Computed values

half-Heusler MgCuSb in F$\bar{4}$3m, ε$_{biax}$ = +0.75% in the (001) plane
functional: PBEsol
N(E) within ~0.2 eV of E$_{F}$: 0.147 states/eV per atom
strain energy per atom: 0.839 meV/atom
average in-plane normal stress (+ tensile, − compressive): 0.947 GPa

Rb5Hg3 in P3m1, on the lattice of Rb5Ag3
functional: RPBE
N(E) within ~0.2 eV of E$_{F}$: 0.641 states/eV per atom

IrTe$_{2}$ in P$\bar{3}$m1, ε$_{biax}$ = +1% in the (0001) plane
functional: PBE+D3(BJ)
N(E) within ~0.2 eV of E$_{F}$: 0.584 states/eV per atom
average band velocity magnitude at E$_{F}$: 5.885 10⁵ m/s
strain energy per atom: 2.453 meV/atom
average in-plane normal stress (+ tensile, − compressive): 1.640 GPa

Ru$_{3}$Co in Pmm2
functional: LDA
N(E) within ~0.2 eV of E$_{F}$: 1.058 states/eV per atom
average band velocity magnitude at E$_{F}$: 3.672 10⁵ m/s
maximum local spin moment: 0.000 Bohr magnetons

YLiSi in P$\bar{6}$2m
functional: rSCAN
remark: doubtful
N(E) within ~0.2 eV of E$_{F}$: 0.082 states/eV per atom

LiIrAl2 in Fm-3m, on the lattice of LiIrGa2
functional: PBE
N(E) within ~0.2 eV of E$_{F}$: 0.401 states/eV per atom
average band velocity magnitude at E$_{F}$: 7.659 10⁵ m/s

TiNbO$_{4}$ in I$\bar{4}$m2, +1.5% strain applied along the [100] axis
functional: PBE
N(E) within ~0.2 eV of E$_{F}$: 0.570 states/eV per atom
spin polarisation of the electronic states near the Fermi level: 65.93 %
maximum local spin moment: 0.340 Bohr magnetons
strain energy per atom: 0.859 meV/atom
uniaxial normal stress (compression negative): 1.475 GPa

Fe$_{2}$CoNi in P$\bar{6}$m2
functional: r²SCAN
N(E) within ~0.2 eV of E$_{F}$: 0.949 states/eV per atom
average band velocity magnitude at E$_{F}$: 2.663 10⁵ m/s
spin polarisation of the electronic states near the Fermi level: -73.43 %
maximum local spin moment: 2.655 Bohr magnetons

SnMgSe$_{2}$ in P4mm, at 3 GPa
functional: optB88-vdW
N(E) within ~0.2 eV of E$_{F}$: 0.164 states/eV per atom
average band velocity magnitude at E$_{F}$: 4.772 10⁵ m/s

AuInNI in R3m, using the AuGaNI cell parameters
functional: LDA
remark: doubtful: it relaxed to a cell whose proportions differ from the given one's by over 8%
N(E) within ~0.2 eV of E$_{F}$: 0.795 states/eV per atom
average band velocity magnitude at E$_{F}$: 4.205 10⁵ m/s

hcp Pd in P63/mmc
functional: PBEsol
N(E) within ~0.2 eV of E$_{F}$: 2.452 states/eV per atom
average band velocity magnitude at E$_{F}$: 2.378 10⁵ m/s

MoAg in R$\bar{3}$m, using the MoCu cell parameters
functional: PW91
N(E) within ~0.2 eV of E$_{F}$: 0.681 states/eV per atom
average band velocity magnitude at E$_{F}$: 6.482 10⁵ m/s

D019 YAl$_{3}$ in P6$_{3}$/mmc
functional: LDA
remark: doubtful
N(E) within ~0.2 eV of E$_{F}$: 0.346 states/eV per atom

Ni$_{2}$CuAl$_{2}$ in P3m1
functional: PBEsol
N(E) within ~0.2 eV of E$_{F}$: 0.548 states/eV per atom

C15 Laves phase BaPd$_{2}$ in Fd$\bar{3}$m
functional: WC+U
remark: doubtful
N(E) within ~0.2 eV of E$_{F}$: 0.221 states/eV per atom

NiCu2Zn in P4/mmm, -0.8% uniaxial strain along [110]
functional: PBE
N(E) within ~0.2 eV of E$_{F}$: 0.289 states/eV per atom
average band velocity magnitude at E$_{F}$: 6.155 10⁵ m/s
strain energy per atom: 0.481 meV/atom
uniaxial normal stress (compression negative): -1.492 GPa